DFT results

r2SCAN meta-GGA predicts that an In dopant on a Bi site in rhombohedral Ba2BiTaO6 (sublattice concentration 1/4) has a ΔE_sub of -1.74 eV.
HSE06 hybrid DFT predicts that a Si dopant on an Al site (site 3 of 4) in ScHf3Al8 (space group P3m1) (sublattice concentration 1/24) has a ΔE_sub of 0.13 eV.
r2SCAN+D3(BJ) gives a Ca dopant on a Sr site in orthorhombic SrSnO3 (space group Pnma) (sublattice concentration 1/8) (remark: doubtful: it includes the strain energy of another functional's geometry) a ΔE_sub of 0.14 eV.
r2SCAN+SOC gives a Ge dopant on a Si site (site 4 of 4) in PtSi4P4 (space group P1) (sublattice concentration 1/16) (remark: doubtful: it includes the strain energy of another functional's geometry) a ΔE_sub of 0.40 eV.
vdW-DF-C09 gives Cd substituting for Au in K2AuSb (space group Cmcm) (1 in 8) (remark: doubtful: it includes the strain energy of another functional's geometry) a ΔE_sub of 0.75 eV.
DFT (PBEsol) predicts that a Te dopant on a vanadium site in zircon LuVO4 (sublattice concentration 1/8) has a ΔE_sub of 7.09 eV.
MS0 predicts that a K dopant on a Bi site in rhombohedral BiFeO3 (sublattice concentration 1/8) has a ΔE_sub of -0.36 eV.
r2SCAN meta-GGA gives Ca substituting for Sn in Cd2SnO4 (space group Pbam) (1 in 4) a ΔE_sub of 1.88 eV.
r2SCAN meta-GGA gives a Se dopant on a S site (4-fold site) in Rh3S8 (space group R-3) (sublattice concentration 1/24) a ΔE_sub of 0.22 eV.
PET-OMat-S (machine-learned potential) predicts that a Mo dopant on an In site in InP (sublattice concentration 1/16) has a ΔE_sub of 1.85 eV.
HSE06 hybrid DFT predicts that N substituting for O (next to 1 Hf and 2 Zr) in HfZr2TiO8 (space group C2/m) (1 in 24) (remark: doubtful: it includes the strain energy of another functional's geometry) has a ΔE_sub of 5.67 eV.
HSE06 hybrid DFT gives a Zn dopant on a Co site in NbCoB2 (space group Pnma) (sublattice concentration 1/8) a ΔE_sub of 0.98 eV.
DFT (PBEsol) predicts that Si substituting for Sn in VPd9Sn2 (space group P4/mmm) (1 in 4) has a ΔE_sub of 0.46 eV.
PET-OMat-S (machine-learned potential) gives a Sb dopant on a Te site (site 2 of 4) in Cd7Se3Te4 (space group P1) (sublattice concentration 1/8) a ΔE_sub of 1.43 eV.
DFT (PBEsol) gives a Ru dopant on a Sr site in tetragonal SrTiO3 (sublattice concentration 1/8) a ΔE_sub of 9.55 eV.
MACE-MPA-0+D3(BJ) (machine-learned potential) gives a B dopant on a Ga site in ordered Sc0.5Ga0.25Al0.25N (space group Pm) (sublattice concentration 1/4) a ΔE_sub of 0.59 eV.
r2SCAN meta-GGA predicts that a W dopant on a Pd site in A15 V3Pd (sublattice concentration 1/8) has a ΔE_sub of 0.01 eV.
HSE06 hybrid DFT gives an Al dopant on a Pt site (8-fold site) in Pt2AuZn7 (space group P3m1) (sublattice concentration 1/6) a ΔE_sub of 1.74 eV.
MACE-MPA-0 (machine-learned potential) gives an O dopant on a C site in Ta3Al2C (space group P4132) (sublattice concentration 1/4) a ΔE_sub of -1.27 eV.
DFT (PBEsol) predicts that a Zr dopant on a Sc site in Sc2Rh5B2Ge (space group P4/mbm) (sublattice concentration 1/8) has a ΔE_sub of 0.36 eV.
r2SCAN+rVV10 gives a Nb dopant on an In site in tetragonal AgInSe2 (sublattice concentration 1/8) a ΔE_sub of 0.86 eV.
AM05 gives a Cd dopant on a Sb site (5-fold site) in Sr2Rh4BiSb3 (space group C222) (sublattice concentration 1/9) (remark: doubtful: it includes the strain energy of another functional's geometry) a ΔE_sub of 1.52 eV.
r2SCAN+SOC predicts that Al substituting for In in ScIn2Hf4N7 (space group C2/m) (1 in 4) (remark: doubtful: it includes the strain energy of another functional's geometry) has a ΔE_sub of -2.44 eV.
HSE06 hybrid DFT predicts that an In dopant on a Sn site in SnSiTe3 (space group P-1) (sublattice concentration 1/6) (remark: doubtful: it includes the strain energy of another functional's geometry) has a ΔE_sub of 0.17 eV.
rVV10 gives a Fe dopant on a Ga site (site 1 of 4) in ordered In0.5Ga0.5S0.125Se0.875 (space group Cm) (sublattice concentration 1/8) (remark: doubtful) a ΔE_sub of 1.79 eV.
DFT (PBEsol) predicts that Ti substituting for Hf in HfZrNbN3 (space group P-6m2) (1 in 8) has a ΔE_sub of 0.11 eV.
rev-vdW-DF2 gives a Te dopant on a Se site (site 4 of 7) in HfSn3SSe7 (space group P3m1) (sublattice concentration 1/21) a ΔE_sub of 0.54 eV.
DFT (PBEsol) gives a Lu dopant on a Sc site in Sc3RuGa3Ge2 (space group P31m) (sublattice concentration 1/9) a ΔE_sub of 0.06 eV.
r2SCAN meta-GGA gives a Bi dopant on an As site in CuCoAs (space group P4/nmm) (sublattice concentration 1/8) a ΔE_sub of 1.61 eV.
DFT (PBEsol) predicts that a Mn dopant on a Mg site in MgGd3O (space group R-3m) (sublattice concentration 1/6) has a ΔE_sub of 1.24 eV.
HSE06 hybrid DFT predicts that an As dopant on a Ge site (6-fold site) in CuMn2Ge2 (space group P2/c) (sublattice concentration 1/12) (remark: doubtful: it includes the strain energy of another functional's geometry) has a ΔE_sub of -0.16 eV.
DFT (PBEsol) gives a Ta dopant on a Hf site in ordered HfAs0.5P0.5 (space group R-3m) (sublattice concentration 1/32) a ΔE_sub of 1.47 eV.